At the rev-vdW-DF2 level, an ordered monolayer of the aminosilane C15H35NOSi (O-H* + R-SiMe2(NMe2) → O-SiMe2R* + HNMe2, R = 11-hydroxyundecyl) on hydroxylated α-Al2O3(0001), with 15.3 bridging OH per nm² (2.04 molecules per nm², 2 per cell) shows a no. of gauche bonds in tails of 2 per cell, an average number of molecule–surface bonds of 1 per molecule and a mean d(Si_mol–O_surf) of 1.67 angstrom. According to ωB97M-V/SMD//B3LYP-D4, the aqueous cleavage of the Si-Ge bond of SiH(GeH3)(OH)-GeH3 (a cluster model of SiGe) by NH2O⁻ (3 further explicit waters, etchant at 1 mol/L, associative path) (remark: this method missed its lab check) has a G(product complex) − G(separated reactants) at 25 °C of -93.7 kJ/mol.